Q: What does transition-state theory on rev-vdW-DF2//r2SCAN+rVV10 (no better than guessing on published processes) give for the initial uptake of bis(ethylcyclopentadienyl)ruthenium after the inhibitor butanal (100 Pa; a layer with a one-molecule gap in each cell wherever it stays) on bare W(110) versus methylated amorphous SiO2 (a model of SiOCH), with 2.8 Si-CH3 and 1.4 OH per nm² (precursor at 10 Pa) (remark: this method missed its lab check on sticking probabilities; first steps on ideal surfaces, not a film's selectivity; one patch of a glass that a learned potential made; the slab may have a lower form; this approach missed its lab check on selectivity; uptake on SiOCH may be too high; uptake on W(110) may be too high)?
A: The orders of magnitude by which uptake on W(110) is faster than on SiOCH at 250 °C is 14.8 and the orders of magnitude by which uptake on W(110) is faster than on SiOCH at 350 °C is 11.7.